TiCp2 adsorbed on Si/Ti-terminated Ti5Si3(0001) was studied in optB88-vdW//rev-vdW-DF2 (remark: the same calculation in rev-vdW-DF2 missed its lab check; the program warned about an electronic state), where its formation energy relative to Ti(s), CH4(g) and H2(g) equals 7.22 eV. NH2NH* on Ir(211) at an EtCp precoverage of 1.6 nm⁻² (supercell area of 1.82 nm²) was studied in optB88-vdW//rev-vdW-DF2 (remark: the same calculation in rev-vdW-DF2 missed its lab check on clean surfaces), where its formation energy relative to NH3(g) and H2(g) equals 0.32 eV. Within HISS, interstitial H near the interface of pseudomorphic Si on Si0.75Ge0.25(001) (6.8 Å into the Si from interface 1, bonded to 2 Si at charge +1, bonded to 1 Si at charge -1, Fermi level at the VBM of Si0.75Ge0.25, against H2 molecules) (remark: one site in one model; not checked against measurements) is found to have an E_f (q = 0) of 1.81 eV and an E_f (q = -1) of 2.54 eV. oxygen interstitial (O_i) in amorphous In2O3 (at a site where it sits at charge 0 as a peroxide ion, one O bonded to In at 2.21 and 2.42 Å, the other O to In at 2.25, 2.32 and 2.56 Å, EF at the CBM, referenced to ½O2) was studied in DFT (r2SCAN) (remark: a learned potential made the glass; not checked against measurements, and a related check on crystals missed; a single hole may be bound too weakly; one site in one model), where its E_f (q = -1) equals 0.04 eV. CH2OH adsorbed on Ru(0001) precovered with 2.9 tmm per nm² (1.02 nm² cell, tmm: trimethylenemethane) was studied in rev-vdW-DF2 (remark: this method missed its lab check on clean surfaces), where its formation energy taking CH4(g), H2O(g) and H2(g) as reference states equals 1.53 eV and its E_ads − E_ads(clean surface), positive if weaker equals 0.75 eV. CHCN adsorbed on the Al-terminated NiAl(100) surface was studied in r2SCAN+rVV10//rev-vdW-DF2 (remark: the same calculation in rev-vdW-DF2 missed its lab check), where its formation energy taking CH4(g), NH3(g) and H2(g) as reference states equals 2.24 eV. CuH adsorbed on Al/Cu-terminated η2-CuAl(001) (axes b < c < a) was studied in optB88-vdW//rev-vdW-DF2 (remark: the same calculation in rev-vdW-DF2 missed its lab check), where its formation energy from bulk Cu and gaseous H2 equals -0.22 eV. SiH2CH3* on NiSi(010) (Ni/Si termination, cell with b < a < c) was studied in optB88-vdW//rev-vdW-DF2 (remark: the same calculation in rev-vdW-DF2 missed its lab check; a bond is so stretched that an adsorbate may be little more than its pieces; some starts fell apart, so it may be short-lived), where its formation energy taking CH4(g), SiH4(g) and H2(g) as reference states equals -0.74 eV. Within HSE06 (relaxed in HSE06), the O2 interstitial in amorphous In-Zn oxide with a cation ratio of In:Zn = 2:1 (at a site beside a void where it rests at charge 0 as a triplet O2 molecule, with O bonded to Zn at 2.45 Å, and O bonded to In at 2.59 Å, Fermi level at the conduction band minimum, against O2 gas) (remark: a learned potential made the glass; not checked against measurements, and a related check on crystals missed; without dispersion; one site in one model) is found to have an E_f (q = -2) of 1.11 eV. Within RPBE//rev-vdW-DF2, Zr(CH3CH(CH2)CH3)Cp2Cl adsorbed on Al-terminated D023-ZrAl3(110) (remark: the same calculation in rev-vdW-DF2 missed its lab check) is found to have a ΔE_form (ref. Zr(s), CH4(g), HCl(g), H2(g)) of 13.18 eV. Within RPBE//rev-vdW-DF2, Ru(CO)2 adsorbed on Al/Ru-terminated RuAl(110) (remark: the same calculation in rev-vdW-DF2 missed its lab check) is found to have a ΔE_form (ref. Ru(s), CH4(g), H2O(g), H2(g)) of 3.53 eV. interstitial O near the interface of Al2O3 on Al0.25Ga0.75N(0001) (5.9 Å into the Al0.25Ga0.75N from interface 1, the Ga face, (0001), of Al0.25Ga0.75N against Al2O3, bonded to 1 Al + 3 Ga at charge +2, bonded to 1 Al + 2 Ga at charge -2, Fermi level at the VBM of Al0.25Ga0.75N, against O2 molecules) was studied in DFT (r2SCAN) (remark: one site in one model; its depth differs with its charge; not checked against measurements), where its E_f (q = -2) equals 5.98 eV. O_i at the SiO2/Al0.25Ga0.75N interface for both polarities of Al0.25Ga0.75N (2.4 Å into the Al0.25Ga0.75N from interface 2, the N face, (000-1), of Al0.25Ga0.75N against SiO2, bonded to 2 Al + 2 Ga at charge +2, bonded to 2 Al + 1 Ga at charge -2, Fermi level at the VBM of Al0.25Ga0.75N, against O2 molecules) was studied in hybrid DFT (HSE06) (remark: one site in one model; not checked against measurements), where its E_f (q = 0) equals 0.51 eV and its E_f (q = -1) equals 3.50 eV. interstitial H atom in the vicinity of the a-Al2O3/a-Si3N4 interface (host a-Al2O3, depth from interface 1: 4.6 Å, bonded neighbors: 1 O at q = +1, 1 Al at q = -1, Fermi level: VBM of a-Si3N4, reservoir: H2 molecules) was studied in hybrid DFT (HSE06) (remark: one site in one model; its depth differs with its charge; not checked against measurements), where its E_f (q = +1) equals -0.98 eV. Within RPBE//rev-vdW-DF2, the CHCCH adsorbate on Rh(100) (remark: the same calculation in rev-vdW-DF2 missed its lab check) is found to have a formation energy relative to CH4(g) and H2(g) of 3.93 eV. Within DFT (r2SCAN), near-interfacial C-site Si in the SiO2/4H-SiC(11-20) system (6.8 Å into the 4H-SiC from interface 1, at a site bonded to 4 Si, Fermi level at the VBM of 4H-SiC, against Si and graphite) (remark: one site in one model; not checked against measurements) is found to have an E_f (q = +1) of 4.21 eV and an E_f (q = 0) of 4.24 eV. Within hybrid DFT (HSE06), an As vacancy close to the interface between Al2O3 and the As-terminated In0.5Ga0.5As(001) surface (9.7 Å into the In0.5Ga0.5As from interface 1, the upper As-terminated (001) face of In0.5Ga0.5As against Al2O3, at a site bonded to 2 Ga + 2 In, Fermi level at the VBM of In0.5Ga0.5As, against grey As) (remark: one site in one model; not converged with the cell's size; not checked against measurements) is found to have an E_f (q = -1) of 3.53 eV. an H at an O vacancy site in amorphous In Si oxide with In and Si in the atomic ratio 5:1 (site-averaged, EF at the CBM, relative to ½O2 and ½H2) was studied in DFT (r2SCAN) (remark: a learned potential made the glass; not checked against measurements; some of its traps are shallow in r2SCAN, and may ionise in a larger cell; at some sites another trap is over 1 eV lower), where its E_f (q = -1) equals 5.29 eV. SiBrCl(ads) on the mixed Mo–Si termination of tetragonal MoSi2(110) was studied in RPBE//rev-vdW-DF2 (remark: the same calculation in rev-vdW-DF2 missed its lab check; some starts fell apart, so it may be short-lived), where its E_f (vs. HCl(g), SiH4(g), HBr(g), H2(g)) equals -1.95 eV. interstitial H near the interface of Al2O3 on In-terminated InAs(001) (4.5 Å into the amorphous Al2O3 from interface 2, the lower cation-terminated (001) face of InAs against Al2O3, bonded to 1 O at charge +1, bonded to 2 Al at charge -1, Fermi level at the VBM of InAs, against H2 molecules) was studied in hybrid DFT (HSE06) (remark: one site in one model; its depth differs with its charge; not checked against measurements), where its E_f (q = -1) equals 2.38 eV. Within optB88-vdW//rev-vdW-DF2, SiH2N(CH3)2 adsorbed on Si-terminated C54 TiSi2(111) with 8.8 × 10¹⁴ atoms/cm² of predeposited Si (supercell area of 1.36 nm²) (remark: the same calculation in rev-vdW-DF2 missed its lab check on clean surfaces) is found to have an E_f (vs. CH4(g), NH3(g), SiH4(g), H2(g)) of 0.64 eV and an E_ads − E_ads(clean surface), positive if weaker of 0.28 eV. Within DFT (r2SCAN), missing O atom near the interface of amorphous HfO2 with amorphous Al2O3 (interface 1, depth 0.9 Å into a-HfO2, CN(Al) = 1, CN(Hf) = 2, Fermi energy at the a-HfO2 VBM, molecular O2 as reference) (remark: one site in one model; a nearby site is lower; a lower state of another sort isn't counted; not checked against measurements) is found to have an E_f (q = +1) of 4.20 eV. Ga on Hf's site near the interface of amorphous HfO2 on amorphous In3GaZn2O8 (2.0 Å into the amorphous HfO2 from interface 2, at a site bonded to 7 O, Fermi level at the VBM of amorphous In3GaZn2O8, against α-Ga and hcp Hf) was studied in DFT (r2SCAN) (remark: one site in one model; not checked against measurements), where its E_f (q = +1) equals 7.02 eV and its E_f (q = -1) equals 7.73 eV. Within hybrid DFT (HSE06), a missing O atom near the interface of noncrystalline Al2O3 with the β-Ga2O3(-201) surface (5.0 Å into the amorphous Al2O3 from interface 1, at a site bonded to 3 Al, Fermi level at the VBM of β-Ga2O3, against O2 molecules) (remark: one site in one model; not checked against measurements) is found to have an E_f (q = +1) of 2.16 eV and an E_f (q = 0) of 6.23 eV. V_O near the orthorhombic HfO2(100)/amorphous SiO2 interface (0.3 Å into the orthorhombic HfO2 from interface 2, at a site bonded to 2 Hf + 1 Si, Fermi level at the VBM of orthorhombic HfO2, against O2 molecules) was studied in hybrid DFT (HSE06) (remark: one site in one model; a nearby site is lower; a lower state of another sort isn't counted; not checked against measurements), where its E_f (q = +1) equals 3.08 eV. interstitial H near the interfaces of ZrO2 on an interfacial SiO2 layer on Si(001) (1.6 Å into the amorphous ZrO2 from interface 3, the second interface of SiO2 with ZrO2, bonded to 1 O at charge +1, bonded to 2 Zr at charge -1, Fermi level at the VBM of Si, against H2 molecules) was studied in DFT (r2SCAN) (remark: one site in one model; its depth differs with its charge; not checked against measurements), where its E_f (q = -1) equals 0.98 eV. Within HISS, interstitial H near the interface of SiO2 on Si0.75Ge0.25(110) strained to Si (9.4 Å into the Si0.75Ge0.25 from interface 2, bonded to 1 Ge + 1 Si at charge +1, bonded to 1 Si at charge -1, Fermi level at the VBM of Si0.75Ge0.25, against H2 molecules) (remark: one site in one model; includes a wider rearrangement of the stack; not checked against measurements) is found to have an E_f (q = +1) of 0.97 eV and an E_f (q = 0) of 1.91 eV. Within hybrid DFT (HSE06), interstitial H near the interface of HfO2 on In-terminated InAs(001) (6.2 Å into the InAs from interface 1, the upper cation-terminated (001) face of InAs against HfO2, bonded to 1 As at charge +1, bonded to 1 In at charge -1, Fermi level at the VBM of InAs, against H2 molecules) (remark: one site in one model; its depth differs with its charge; not checked against measurements) is found to have an E_f (q = -1) of 2.21 eV. Within optB88-vdW//rev-vdW-DF2, the Al(CH3)3F adsorbate on Pt(111) (remark: the same calculation in rev-vdW-DF2 missed its lab check; a bond is so stretched that an adsorbate may be little more than its pieces) is found to have a ΔE_form (ref. Al(s), CH4(g), HF(g), H2(g)) of -1.81 eV. Within HISS, a gallium vacancy near the interface of SiO2 with the (1-100) surface of GaN (0.6 Å into the GaN from interface 2, at a site bonded to 3 N + 1 O, Fermi level at the VBM of GaN, against α-Ga) (remark: one site in one model; a nearby site is lower; a lower state of another sort isn't counted; not converged with the cell's size; a hybrid's energy for a metal is a doubtful reference; not checked against measurements) is found to have an E_f (q = -2) of 12.94 eV. an O vacancy in amorphous In-Ga oxide (In:Ga = 2:1) (mean over 10 sites with 2 In + 1 Ga around the O site, Fermi level at the conduction band minimum, against ½O2) was studied in hybrid DFT (HSE06) (remark: a learned potential made the glass; not checked against measurements), where its E_f (q = +2) equals 2.20 eV. Within rev-vdW-DF2, CH3O adsorbed on Mo(321) already carrying 6.3 I adatoms per square nanometre (supercell area of 1.11 nm²) (remark: this method missed its lab check on clean surfaces) is found to have a formation energy taking CH4(g), H2O(g) and H2(g) as reference states of -0.17 eV and an E_ads − E_ads(clean surface), positive if weaker of 0.66 eV.